First-principles data

Formula; Symmetry; System; Theory; Density of states within about 0.4 eV of the Fermi level [states/eV per atom]
Al₁₂RhRu; Amm2; neutral native Rh interstitial (Rhᵢ), 28-atom cell; DFT-r2SCAN; 0.306
ordered W₀.₂₅Mo₀.₇₅; Pm3̄n; -; DFT-PBEsol; 0.613